DFT results

## ScTaMnCo (P4mm, no. 99)
GGA-PBE results
lattice constant a: 3.092 Å
lattice constant c: 6.215 Å
density: 9.495 g/cm³
mean distance to the nearest neighbour: 2.639 Å

## ordered Sn0.25Si0.75 (P3m1, no. 156)
r2SCAN meta-GGA results
theoretical smallest direct gap: 0.289 eV